Simulation summary

tetragonal AgCu₃Tl₄S₄ (I4̄2m)
functional: rVV10
harmonic mean of the directional hole effective masses: 0.641 mₑ
maximum phonon frequency at Γ (simulation cell): 244.2 1/cm

rhombohedral AlGaIn₃P₅ (R3m)
functional: vdW-DF3-opt2
harmonic mean of the directional hole effective masses: 0.164 mₑ

rhombohedral LaRbO₂ (R3̄m), at the lattice parameters of KLaO₂
functional: r²SCAN+D3(BJ)
harmonic mean of the directional hole effective masses: 1.119 mₑ

Sr4Br3ClI4 (P1)
functional: r²SCAN+rVV10
harmonic mean of the directional hole effective masses: 1.099 mₑ
modulus of rigidity (Hill average): 5.67 GPa
E_Hill: 14.76 GPa
maximum phonon frequency at Γ (simulation cell): 175.4 1/cm
Poisson's ratio from the Hill-averaged bulk and shear moduli: 0.302

cubic SrKAs (F4̄3m)
functional: GGA-PBEsol
harmonic mean of the directional hole effective masses: 1.212 mₑ
modulus of rigidity (Hill average): 13.60 GPa
E_Hill: 34.92 GPa
C11: 52.02 GPa
C12: 14.46 GPa

Rb4HClBr2 (P2/m)
functional: DFT-LDA
remark: doubtful
harmonic mean of the directional hole effective masses: 4.000 mₑ

Cs2Na3LiAs2 (Pm)
functional: r²SCAN
remark: doubtful
harmonic mean of the directional hole effective masses: 1.018 mₑ

trigonal Zn₈Se₃Te₅ (P3m1)
functional: MGGAC
harmonic mean of the directional hole effective masses: 0.378 mₑ

tetragonal Al₂LiAgSe₄ (I4̄)
functional: r²SCAN
harmonic mean of the directional hole effective masses: 1.442 mₑ
maximum phonon frequency at Γ (simulation cell): 367.8 1/cm

orthorhombic AlIn₄P₅ (Imm2)
functional: GGA-PBEsol
harmonic mean of the directional hole effective masses: 0.186 mₑ
modulus of rigidity (Hill average): 34.57 GPa
E_Hill: 89.14 GPa
Poisson's ratio from the Hill-averaged bulk and shear moduli: 0.289
Vickers hardness predicted by an empirical model: 5.220 GPa
aggregate compressional wave velocity V_P: 5.156 km/s

orthorhombic TiMgO₃ (Cmcm)
functional: r²SCAN
harmonic mean of the directional hole effective masses: 0.789 mₑ

BAlIn2N3P (Amm2)
functional: r²SCAN
remark: doubtful
harmonic mean of the directional hole effective masses: 0.512 mₑ